Calculated properties

r²SCAN run on ZnTe (F-43m) with Ga replacing 3.12% of the Zn atoms (5.6×10²⁰ cm⁻³), ordered neutral dopants, r2SCAN+rVV10 lattice parameters of the pristine host, spin-orbit coupling neglected (remark: not checked against measurements; its carriers are neither clearly free nor bound) finished: energy of the L valley above the CBM (undoped) = 0.355 eV
TASK on r2SCAN geometries run on GaAs (F-43m) with B replacing 3.12% of the Ga atoms (6.9×10²⁰ cm⁻³), periodically repeated neutral dopants, lattice constants fixed at the undoped r2SCAN values, no SOC (remark: not checked against measurements) finished: energy of the L valley above the CBM (undoped) = 0.337 eV, change in L-valley energy upon doping, measured from the conduction band edge = 0.086 eV